Formula	Space group	Functional	Work function [eV]	experimental value
Al3Pt4Sc2(151)	Cmce	r2SCAN	4.31	-
Sb10Te3(0001)	R-3m	r²SCAN+D4	4.24	-
alpha-Si2W(101)	-	r2SCAN	5.12	Si2W (I4/mmm): work function 4.62 eV
Sb2SrZn(410)	Pnma	r2SCAN	3.81	-